First-principles data

R3̄m KHoS₂(101̄4)/P3̄m1 SrMg₂As₂(0001) interface by r²SCAN+rVV10 with HSE06 band edges (remark: 4f levels left out) => valence band offset (KHoS₂ relative to SrMg₂As₂) -1.58 eV, conduction band offset (KHoS₂ relative to SrMg₂As₂) -0.25 eV
C2/m MgV₂O₆(001)/P3̄m1 HfSe₂(0001) interface by r²SCAN+rVV10 with HSE06 band edges => valence band offset (MgV₂O₆ relative to HfSe₂) -1.81 eV, conduction band offset (MgV₂O₆ relative to HfSe₂) 1.17 eV
R-3 BaSnF6(10-10) on Pca21 ZrO2(100) by r²SCAN+rVV10 with HSE06 band edges => valence band offset (BaSnF₆ relative to ZrO₂) -3.04 eV, conduction band offset (BaSnF₆ relative to ZrO₂) -0.79 eV
Fm3̄m SrS(100)/R3̄m Tl₂O(0001) interface by r²SCAN+rVV10 with HSE06 band edges => valence band offset (SrS relative to Tl₂O) -0.21 eV, conduction band offset (SrS relative to Tl₂O) 2.24 eV
P4̄m2 AlGaAs₂(001) [zincblende (100)]/I4̄2d SiO₂(001) interface by r²SCAN+rVV10 with HSE06 band edges => valence band offset (AlGaAs₂ relative to SiO₂) 4.85 eV, conduction band offset (AlGaAs₂ relative to SiO₂) -1.23 eV
Fd3̄m ZnGa₂O₄(100)/I4̄2d ZnSnAs₂(100) interface by r²SCAN+rVV10 with HSE06 band edges => valence band offset (ZnGa₂O₄ relative to ZnSnAs₂) -2.95 eV, conduction band offset (ZnGa₂O₄ relative to ZnSnAs₂) 0.82 eV
F-43m CuBr(110) on P-4m2 AlInP2(100) [zincblende (110)] by HSE06 (remark: not checked against measurements) => valence band offset (CuBr relative to AlInP₂) -0.15 eV, conduction band offset (CuBr relative to AlInP₂) -0.15 eV
I4̄2d ZnSiAs₂(110)/P4̄m2 Ga₂AsP(100) [zincblende (110)] interface by r²SCAN+rVV10 (remark: not checked against measurements) => valence band offset (ZnSiAs₂ relative to Ga₂AsP) 0.07 eV, conduction band offset (ZnSiAs₂ relative to Ga₂AsP) 0.01 eV
P4̄m2 InGaP₂(112) [zincblende (110)]/P4̄m2 AlGaAs₂(100) [zincblende (110)] interface, fit 3 by r²SCAN+rVV10 with dielectric-dependent hybrid r²SCAN band edges (remark: not checked against measurements) => valence band offset (InGaP₂ relative to AlGaAs₂) -0.09 eV, conduction band offset (InGaP₂ relative to AlGaAs₂) -0.05 eV
I4₁22 CdAs₂(100)/Pmn2₁ Ag₃PSe₄(010) interface by r²SCAN+rVV10 with HSE06 band edges => valence band offset (CdAs₂ relative to Ag₃PSe₄) 1.03 eV, conduction band offset (CdAs₂ relative to Ag₃PSe₄) 0.61 eV
F4̄3m SiC(111)A/F4̄3m GaN(111)B interface, fit 4 by r²SCAN+rVV10 with HSE06 band edges (remark: not checked against measurements) => valence band offset (SiC relative to GaN) 1.17 eV, conduction band offset (SiC relative to GaN) 0.39 eV [observed: the interface of SiC with GaN: valence band offset 1.02 eV (in size, on 6H-SiC, type-II), conduction band offset 0.62 eV (in size, on 6H-SiC, type-II)]
F4̄3m CuBr(110)/P4̄m2 Ga₂AsP(112) [zincblende (110)] interface, fit 2 by r²SCAN+rVV10 (remark: not checked against measurements) => valence band offset (CuBr relative to Ga₂AsP) 0.31 eV, conduction band offset (CuBr relative to Ga₂AsP) -0.21 eV